DFT results

r2SCAN+rVV10 predicts that Cs3Pb2NpS6 (C2/m) has a hole effective mass along [010] of 1.3 m₀, a mh* (9° from a) of 2.0 m₀ and a valence-band hole effective mass at an angle of 9° to the reciprocal axis c* of 14 m₀.